Simulation summary

Within DFT-PBEsol, tetragonal VPdAl2 (space group No. 123) (remark: without LO-TO splitting) is found to have a highest optical phonon frequency at Γ of 365 cm^-1.